compound  case  functional  remark  result
formation of [Pb(C6H5O7)(H2O)2]⁻ from [Pb(H2O)6]²⁺ and C6H5O7³⁻ with release of 4 H2O in aqueous solution  ligand, in any protonation state: citrate  ωB97M-V/SMD//B3LYP-D4 with no outer waters  this method missed its lab check; the method's mean absolute error on like measurements is 8.1 log units  log10 of the complex formation constant at 25 °C 20.3; standard Gibbs energy of reaction (Δ_rG°) at 25 °C -115.8 kJ/mol
reduced-density amorphous InGaZnO4 (ρ = 4.75 g cm⁻³)  Zn atom (bonded to 4 O; 3.60 Å from the defect) at an O vacancy holding one H (charge +1; as H on metal; the missing O was bonded to 1 Ga and 3 Zn; nearest metals Ga at 1.7 Å, Zn at 2.0 Å, Zn at 2.3 Å, Zn at 2.6 Å and Ga at 3.8 Å)  r2SCAN  such values missed their lab check; a learned potential made the glass  zinc-67 quadrupolar coupling C_Q 23.8 MHz; electric field gradient asymmetry parameter 0.32
the C11b MoSi2(110) / 4 atomic planes of bcc Ta(110) / C11b MoSi2(110) junction  listed from the bottom up, matched at 3:7:3 surface cells, strained by up to 2.1%, each crystal's close-packed rows turned from the last one's by 6° then 6°  r2SCAN  this method missed its lab check; an idealized interface  work of adhesion W_ad between the Ta layer and the top MoSi2 layer 4.42 J/m2
gaseous Nb(NH2)2⁻  triplet, anion of: diamidoniobium  r2SCAN-D4//ωB97X-D3(BJ)  -  electronic energy of the quintet relative to the triplet 0.00 eV
gaseous Ti(OtBu)2  name: bis(tert-butoxo)titanium  ωB97M-V without VV10//ωB97X-D3(BJ)  -  μ_tot 0.21 D
H-doped SnO2 (P42/mnm, 1.56% of O sites substituted, 8.6×10²⁰ cm⁻³)  periodically repeated neutral dopants, lattice constants fixed at the undoped r2SCAN values, no SOC  TASK on r2SCAN geometries  the same calculation in HSE06 missed its lab check  electron optical mass 0.469 m0; Drude plasma frequency 1.59 eV
single Sb adatom on H-terminated Si(111) (one H per surface Si atom)  not reacted with the substrate  r2SCAN+rVV10  this method missed its lab check; rests on an intact structure that is metastable against reacting with the surface  adatom binding energy E_b, free-atom reference (positive = bound) 0.15 eV
am-In2O3  H atom (neighbours In at 1.81 Å (which has 5 O), In at 2.21 Å (5 O); nearest O at 2.53 and 2.76 Å) at an O vacancy holding one H (charge +1; as H on metal; the missing O was bonded to 4 In; nearest metals In at 2.0 Å, In at 2.5 Å, In at 2.6 Å, In at 3.0 Å and In at 3.7 Å)  r2SCAN  such values missed their lab check, which had only other elements; a learned potential made the glass  C_Q(²H) 0.043 MHz; electric field gradient asymmetry parameter 0.43
Ag_5 on NH-terminated TiN(111), NH filling every site of the next N layer  putative global minimum, unreacted with the surface  r2SCAN+rVV10  this method missed its lab check; a larger cell may hold a lower, longer shape; an idealized termination  per-atom dissociation energy of the supported cluster into isolated adatoms 1.06 eV; binding energy of one atom to the rest of the adsorbed cluster, relative to an isolated adatom (positive if bound) 1.41 eV; formation energy per atom relative to the bulk metal 1.43 eV; binding energy per atom relative to free atoms (positive = bound) 1.74 eV; fragmentation energy, N → 3 + 2 atoms, both fragments adsorbed 1.29 eV
amorphous Ga2O3  O atom (neighbours Ga at 1.77 Å (which has 4 O), Ga at 1.89 Å (5 O), Ga at 1.96 Å (3 O); 3.34 Å from the defect) at an O vacancy holding one H (charge -1; as H on metal; the missing O was bonded to 3 Ga; nearest metals Ga at 1.7 Å, Ga at 1.9 Å, Ga at 2.3 Å, Ga at 3.4 Å and Ga at 3.6 Å)  LAK ΔSCF on r2SCAN geometries  not checked against measurements; a learned potential made the glass; metals trap two of the electrons, and in HSE06 such forms are almost never as stable as charge +1; without the cell's charged background, about 0.2 eV higher per unit of positive charge  core-electron binding energy shift ΔCEBE of O 1s from the O mean in the defect-free film -0.86 eV
zinc-blende SiC  cadmium at the carbon position (Cd_C), charge state +4, free-carrier scattering neglected, defect concentration 1 × 10²⁰ cm⁻³  PBEsol (partly with r2SCAN force constants) + T-matrix and Boltzmann transport  the same calculation in r2SCAN missed its lab check on dopants that give free carriers; from a small supercell, whose images affect the defect strongly  ⟨τ_ph-def⁻¹⟩ at 2 THz (mass difference only) 1.3 ns⁻¹; ⟨τ_ph-def⁻¹⟩ at 3 THz (mass difference only) 11 ns⁻¹; ⟨τ_ph-def⁻¹⟩ at 4 THz (mass difference only) 89 ns⁻¹; ⟨τ_ph-def⁻¹⟩ at 6 THz (mass difference only) 240 ns⁻¹; ⟨τ_ph-def⁻¹⟩ at 8 THz (mass difference only) 77 ns⁻¹; ⟨τ_ph-def⁻¹⟩ at 12 THz (mass difference only) 85 ns⁻¹
amorphous In-Zn oxide (In:Zn = 1:1)  O atom (neighbours Zn at 2.00 Å (which has 4 O), Zn at 2.01 Å (4 O), In at 2.09 Å (5 O), In at 2.25 Å (6 O)), defect-free, quenched sample 4, 1 eV broadening, energy scale calibrated to ZnO's measured peak  r2SCAN with a full core hole  such values missed their lab check; a learned potential made the glass  O K-edge absorption onset at a cross section of 0.25 Mb 531.85 eV; O K-edge XAS centroid (528–548 eV) 538.32 eV; energy of the 1st of 2 peaks in the oxygen K-edge X-ray absorption spectrum 535.2 eV; O K-edge XAS peak position (peak 2 of 2) 538.1 eV